Simulation summary

compound & system & theory & remark & 0 K thermochemical threshold energy [eV] \\
\hline
gas-phase ion-pair formation e⁻ + ZrF4(NMe3) → ZrF3(NMe3)⁺ + F⁻ + e⁻ & - & B2GP-PLYP-D3(BJ)//ωB97X-D3(BJ) & not checked against measurements & 8.90 \\
gas-phase ion-pair formation e⁻ + P2 → P⁺ + P⁻ + e⁻ & parent molecule: diphosphorus & B2GP-PLYP-D3(BJ)//ωB97X-D3(BJ) & not checked against measurements & 14.56 \\
gas-phase dissociative electron attachment e⁻ + SeCl(NEtMe) → SeCl + NEtMe⁻ & - & B2GP-PLYP-D3(BJ)//ωB97X-D3(BJ) & not checked against measurements & 1.78 \\
electron-induced dipolar dissociation (DD) of an isolated SO molecule into S⁺ and O⁻ & - & B2GP-PLYP-D3(BJ)//ωB97X-D3(BJ) & not checked against measurements & 14.17 \\
electron-induced loss of a singly charged fluorine cation from gas-phase GeF$_2$Br$_2$ leaving neutral GeFBr$_2$ and 2 free electrons & - & PBE0-D3(BJ)//ωB97X-D3(BJ) & not checked against measurements & 22.30 \\
reaction HfOBr$_2$(g) + e⁻ → HfBr$_2$⁻(g) + O(g) & - & PBE0-D3(BJ)//ωB97X-D3(BJ) & not checked against measurements & 5.88 \\
gas-phase DEA reaction Ir(O)H + e⁻ → IrH + O⁻ & - & CCSD(T)//ωB97X-D3(BJ) & not checked against measurements; some of this molecule's thresholds have a large triples correction & 3.31 \\
electron-induced loss of a singly charged bromine cation from gas-phase MoCl$_2$Br leaving neutral MoCl$_2$ and 2 free electrons & - & CCSD(T)//ωB97X-D3(BJ) & not checked against measurements & 14.99 \\
the gas-phase dissociative ionization e⁻ + SiF4 → SiF3⁺ + F + 2 e⁻ & - & CCSD(T)//ωB97X-D3(BJ) & not checked against measurements & 16.17 \\
electron-induced loss of a singly charged oxygen cation from gas-phase MoO$_2$ClBr leaving neutral MoOClBr and 2 free electrons & - & r²SCAN-D4//ωB97X-D3(BJ) & not checked against measurements & 20.08 \\
process e⁻ + Ir(OH)$_2$ → Ir(OH) + OH⁻ (dissociative attachment, gas phase) & - & ωB97M-V//ωB97X-D3(BJ) & not checked against measurements; a ground state's spin is unsure; spin-contaminated & 2.21 \\
electron-impact ion-pair formation from gas-phase RuBr(CO)$_4$ giving Ru(CO)$_4$⁺ and Br⁻ & - & PBE0-D3(BJ)//ωB97X-D3(BJ) & not checked against measurements & 6.64 \\
e + PbCl$_4$ → Cl + PbCl$_3$+ + 2e (dissociative ionization, gas phase) & - & r²SCAN-D4//ωB97X-D3(BJ) & not checked against measurements & 11.82 \\
gas-phase dissociative electron attachment e⁻ + InH2Me → InHMe⁻ + H & - & CCSD(T)//ωB97X-D3(BJ) & not checked against measurements & 1.70 \\
e + MoClBr → Br + MoCl+ + 2e (dissociative ionization, gas phase) & - & ωB97M-V//ωB97X-D3(BJ) & not checked against measurements & 11.25 \\
reaction MoO$_2$S(g) + e⁻ → MoOS⁻(g) + O(g) & - & PBE0-D3(BJ)//ωB97X-D3(BJ) & not checked against measurements & 3.25 \\
gas-phase dissociative electron attachment e⁻ + AcOMe → CH3CO + OCH3⁻ & parent molecule: methyl acetate & r²SCAN-D4//ωB97X-D3(BJ) & not checked against measurements & 2.63 \\
gas-phase ion-pair formation e⁻ + InMe2(tBu) → InMe2⁻ + tBu⁺ + e⁻ & - & ωB97M-V//ωB97X-D3(BJ) & not checked against measurements & 7.59 \\
gas-phase dissociative ionization e⁻ + BMe2(SiCl3) → BMe2 + SiCl3⁺ + 2 e⁻ & - & CCSD(T)//ωB97X-D3(BJ) & not checked against measurements & 11.70 \\
the gas-phase dissociative electron attachment e⁻ + RuBr(CO)4 → Ru(CO)4 + Br⁻ & - & r²SCAN-D4//ωB97X-D3(BJ) & not checked against measurements & -0.86 \\
gas-phase dissociative electron attachment e⁻ + HfI(NMe2)2 → HfI(NMe2)⁻ + NMe2 & - & B2GP-PLYP-D3(BJ)//ωB97X-D3(BJ) & not checked against measurements & 3.26 \\
gas-phase dissociative ionization e⁻ + Ta(NtBu)(NEt2)2 → Ta(NEt2)2 + NtBu⁺ (rearranged) + 2 e⁻ & - & r²SCAN-D4//ωB97X-D3(BJ) & not checked against measurements & 11.78 \\
reaction GeClI$_3$(g) + e⁻ → GeClI$_2$⁻(g) + I(g) & - & r²SCAN-D4//ωB97X-D3(BJ) & not checked against measurements & -1.42 \\
the gas-phase ion-pair formation e⁻ + SO2(OH) → SO2⁺ + OH⁻ + e⁻ & - & ωB97M-V//ωB97X-D3(BJ) & not checked against measurements & 11.78 \\